Calculated properties

amorphous InGaZnO4 surface with 6.9 OH groups per nm², band of the bend of OH bonded to two Zn (the lower in wavenumber of 2 such; one mode per cell) at the reacting site before the step O-H* + Si(OEt)4 → O-Si(OEt)3* + EtOH, 1.2 nm² cell
functional: rev-vdW-DF2
remark: not checked against measurements; one small patch, and a learned potential made the glass; less sure, as it couples to atoms that were held
infrared intensity (per cell, field normal to the surface): 13 km/mol

SiO2(101) (α-cristobalite, 4.9 single silanols/nm²), band of the O-H stretch of OH bonded to Hf and Si (one mode per cell) at the reacting site after the step Hf-O-H* + SiMe3(NMe2) → Hf-O-SiMe3* + HNMe2 (earlier: HfCl4 binds at O-H and loses Cl as HCl, then H2O replaces the grafted group's Cl with OH, releasing HCl (three times)), 1.6 nm² cell
functional: GGA-PBEsol
remark: not checked against measurements; another conformer than in r2SCAN+rVV10; a dipole slope is far from the other methods'; the product may have lower forms
infrared intensity (per cell, field normal to the surface): 20 km/mol

bare (0001) facet of β-phase Si3N4, band of the N-C stretch of CH3 bonded to N (mixed with the C-C stretch of CH3 bonded to C; the lower in wavenumber of 2 such; one mode per cell) at the reacting site after the step Hf(NEtMe)4 → Hf(NEtMe)3* + NEtMe*, 1.5 nm² cell
functional: GGA-PBEsol
remark: not checked against measurements; the product may have lower forms; rough, from few k-points
infrared intensity (per cell, summed over both in-plane directions): 23 km/mol

hydroxylated monoclinic HfO2(-111), with 2.3 terminal OH and 2.3 bridging OH per nm², band of the scissor of CH2 bonded to C and S (one mode per cell) at the reacting site after the step OH* + EtSH → SEt* + H2O, 1.3 nm² cell
functional: GGA-PBEsol
remark: not checked against measurements; the product may have lower forms
infrared intensity (per cell, field normal to the surface): 0.0 km/mol

hydroxylated monoclinic ZrO2(001), with 7.5 bridging OH per nm², band of the bend of OH bonded to two Zr (the highest in wavenumber of 4 such; one mode per cell) at the reacting site after the step O-H* + MoO2Cl2 → O-MoO2Cl* + HCl, 1.1 nm² cell
functional: r2SCAN+rVV10
remark: not checked against measurements; the product may have lower forms
infrared intensity (per cell, field normal to the surface): 0.4 km/mol

otherwise H-terminated Ge(110), band of the antisymmetric B-H stretch of BH2 bonded to Ge (one mode per cell) at the reacting site after the step BH3(g) → BH2* + H* (at two bonded surface atoms (bare Ge and bare Ge)), 1.4 nm² cell
functional: r2SCAN+rVV10
remark: not checked against measurements; the product may have lower forms
infrared intensity (per cell, field normal to the surface): 3.3 km/mol

bare Mo(110) surface, band of the in-plane vibration of H bonded to three Mo (the lower in wavenumber of 2 such; one mode per cell) at the reacting site after the step SiHMe3 → SiMe3* + H*, 1.1 nm² cell
functional: GGA-PBEsol
remark: not checked against measurements; the product may have lower forms
infrared intensity (per cell, field normal to the surface): 0.1 km/mol

bare Ru(0001), band of the in-plane vibration of H bonded to three Ru (2 modes per cell) at the reacting site after the step Pt(MeCp)Me3 → C9H15Pt* + H* (Pt(MeCp)Me3 dissociates at a C-H bond of the ring's methyl), 1.0 nm² cell
functional: GGA-PBEsol
remark: not checked against measurements; the product may have lower forms
infrared intensity (per cell, field normal to the surface): 0.0 km/mol

otherwise H-covered Si(110), band of the bend of GeH bonded to Ge and two Si (2 modes per cell) at the reacting site after the step BH3(g) → BH2* + H* (at two bonded surface atoms (bare Ge and bare Ge)), 1.3 nm² cell
functional: rev-vdW-DF2
remark: not checked against measurements; the product may have lower forms
infrared intensity (per cell, field normal to the surface): 0.2 km/mol

surface-hydroxylated α-Al2O3(0001) with bridge-bonded OH at an areal density of 15.3 nm⁻², band of the symmetric Ru-C stretch of C bonded to O and Ru (mixed with the symmetric Ru-C stretch of C bonded to three C and Ru; skeletal bend at C bonded to three C and Ru; one mode per cell) at the reacting site after the step Ru(dmbd)(CO)3 → Ru(dmbd)(CO)2* + CO (dmbd = 2,3-dimethylbutadiene), 1.4 nm² cell
functional: r2SCAN+rVV10
remark: not checked against measurements; the product may have lower forms
infrared intensity (per cell, field normal to the surface): 0.1 km/mol

bare W(110) surface, band of the symmetric C-H stretch of CH2 bonded to C and Ru (2 modes per cell) at the reacting site after the step Ru(dmbd)(CO)3 → Ru(dmbd)(CO)2* + CO* (dmbd = 2,3-dimethylbutadiene), 1.1 nm² cell
functional: rev-vdW-DF2
remark: not checked against measurements; the product may have lower forms
infrared intensity (per cell, field normal to the surface): 6.6 km/mol

AlN(10-10), with one NH2 on each top Al and one H on each top N, band of the antisymmetric N-H stretch of weakly hydrogen-bonded NH2 bonded to Hf (one mode per cell) at the reacting site before the step N-H* + N-Hf(NH2)3* → (N)2Hf(NH2)2* + NH3 (earlier: HfCl4 binds at N-H and loses Cl as HCl, then NH3 replaces the grafted group's Cl with NH2, releasing HCl (three times)), 0.9 nm² cell
functional: GGA-PBEsol
remark: not checked against measurements; another conformer than in r2SCAN+rVV10
infrared intensity (per cell, field normal to the surface): 4.9 km/mol

bare Ir(111), band of the antisymmetric C-H stretch of CH3 bonded to Al and Ir (the lower in wavenumber of 2 such; one mode per cell) at the reacting site before the step Cl* + AlMe2* → AlMe2Cl (earlier: AlMe2Cl monomer dissociates at its bond to Cl), 1.0 nm² cell
functional: rev-vdW-DF2
remark: not checked against measurements
infrared intensity (per cell, field normal to the surface): 0.0 km/mol